crystal; space group; system; functional; remark; result
ordered Ni2Si0.5Ge0.5; No. 187; -; DFT-PBEsol; -; density of states within about 0.2 eV of the Fermi level 0.575 states/eV per atom
Bi2MnAlO6 (bismuth manganese aluminum oxide); No. 123; at a pressure of 8 GPa; PBEsol+U; -; "density of states within about 0.2 eV of the Fermi level 0.088 states/eV per atom; spin polarisation near the Fermi level 62.65 %; largest spin moment on one atom 3.810 μB"
MAX-phase CGeTi2; -; -; DFT-r2SCAN; -; density of states within about 0.2 eV of the Fermi level 0.396 states/eV per atom
intermetallic LuPdIn; No. 189; (0001)-plane biaxial strain: +1%; DFT-r2SCAN; -; "density of states within about 0.2 eV of the Fermi level 0.596 states/eV per atom; mean in-plane stress, positive in tension 1.439 GPa"
FeTaS4; P-6m2; at 0.5 GPa; rev-vdW-DF2; -; "density of states within about 0.2 eV of the Fermi level 0.654 states/eV per atom; spin polarisation near the Fermi level -15.09 %; largest spin moment on one atom 1.451 μB"
Mn6RuPtC2 (manganese ruthenium platinum carbide); No. 123; -; DFT-PBE; doubtful; "density of states within about 0.2 eV of the Fermi level 0.647 states/eV per atom; spin polarisation near the Fermi level 24.63 %; largest spin moment on one atom 3.359 μB"
CuGaO2 (copper gallium oxide); No. 156; -; DFT (LDA); -; "density of states within about 0.2 eV of the Fermi level 0.447 states/eV per atom; mean Fermi velocity 1.359 10⁵ m/s; largest spin moment on one atom 0.000 μB"
CoCuSi4 (cobalt copper silicide); No. 166; (0001)-plane biaxial strain: +1.5%; DFT-PBEsol; -; "density of states within about 0.2 eV of the Fermi level 0.277 states/eV per atom; energy relative to the unstrained cell 4.784 meV/atom; mean in-plane stress, positive in tension 3.862 GPa"